| Compound | Space group | Theory | Sc 3d electron count per atom (filled states) | Centroid of the occupied Sc 3d PDOS (E_F = 0) [eV] | Hf 5d electron count per atom (filled states) | Centroid of the occupied Hf 5d PDOS (E_F = 0) [eV] | N 2p electron count per atom (filled states) | Centroid of the occupied N 2p PDOS (E_F = 0) [eV] |
|---|---|---|---|---|---|---|---|---|
| HfSc4N5 | #71 | r2SCAN | 1.5 | -3.98 | 2.1 | -4.77 | 4.2 | -4.24 |